DFT results

the reaction CH3CH(CH3)C(CH3)CH3* → CH3C(CH3)C(CH3)CH3* + H* on Al/Ru-terminated RuAl(110) was studied in harmonic transition-state theory on rev-vdW-DF2 (remark: this method missed its lab check on barriers), where its log10(k_rev/s⁻¹) at 300 °C, per site at unit coverages equals 6.8.
Within harmonic transition-state theory on optB88-vdW//rev-vdW-DF2, the elementary step Al(CH₃)₃Cl* + TiCl₃* → Al(CH₃)₂Cl* + Ti(CH₃)Cl₃* on Al-terminated Al₃Ti(110) (remark: the same calculation in rev-vdW-DF2 missed its lab check on barriers; an adsorbate has partly split; the path's real top is probably higher; only an estimate, as no saddle converged) is found to have a log10(k_rev/s⁻¹) at 300 °C, per site at unit coverages of 8.9.
cleavage of iodine from surface-bound SiI₃OCH₃, with SiI₂OCH₃ and I both staying adsorbed, on NbSi₂(10-12) terminated by silicon was studied in harmonic transition-state theory on RPBE//rev-vdW-DF2 (remark: further bonds break past the saddle), where its log10(k_rev/s⁻¹) at 300 °C, per site at unit coverages equals 0.2 and its log₁₀ of the surface reaction probability per collision from the gas phase at 300 °C equals -10.2.
the reaction CO2* → CO* + O* on Ru(10-15) precovered with 8.9 O per nm² (1.35 nm² cell) was studied in harmonic transition-state theory on rev-vdW-DF2 (remark: this method missed its lab check on clean surfaces' barriers; the layer rearranges into a higher form than its reference, and a lower one may exist; the barrier may be too high, as the path starts above the reactants' lowest state; the search may have missed a lower arrangement of the layer), where its log10(k_rev/s⁻¹) at 300 °C, per site at unit coverages equals 5.6.
the splitting of surface-bound Si₂H₆ into adsorbed SiH₃SiH₂ and one hydrogen adatom on the silicon-terminated (110) face of Mo₃Si precovered with 7.4 bromine atoms per square nanometer (supercell area of 1.35 nm²) was studied in harmonic transition-state theory on RPBE//rev-vdW-DF2 (remark: the layer rearranges into a higher form than its reference, and a lower one may exist; an adsorbed state may be short-lived), where its log10(k_rev/s⁻¹) at 300 °C, per site at unit coverages equals 6.9.
Within harmonic transition-state theory on rev-vdW-DF2, the OH* to H* + O* step over Si-terminated tetragonal WSi₂(112) pre-covered by O at 14.5 per nm² (supercell area of 1.24 nm²) (remark: this method missed its lab check on clean surfaces' barriers; the surface itself rearranges; the layer rearranges into a lower form than its reference; the layer rearranges into a higher form than its reference, and a lower one may exist; the layer has a lower arrangement that the search missed; may include a further rebuilding of the surface) is found to have a log10(k_rev/s⁻¹) at 300 °C, per site at unit coverages of -4.2.
Within harmonic transition-state theory on rev-vdW-DF2, the reaction CCC* → C2* + C* on Al/Co-terminated CoAl(110) (remark: this method missed its lab check on barriers; the program warned about an electronic state) is found to have a log10(k_rev/s⁻¹) at 300 °C, per site at unit coverages of 1.9.
CH₃OH(ads) → CH₃O(ads) + H(ads) on Ir(111) at a CO precoverage of 3.9 nm⁻² (supercell area of 1.03 nm²) was studied in harmonic transition-state theory on RPBE//rev-vdW-DF2, where its log10(k_rev/s⁻¹) at 300 °C, per site at unit coverages equals 9.5.